Computed values

1. GaNa3SiO5 in #33: DFT (r2SCAN) volume 12.7 Å³ per atom
2. Y2NiSi3 in Pmmn: DFT (r2SCAN) volume 18.0 Å³ per atom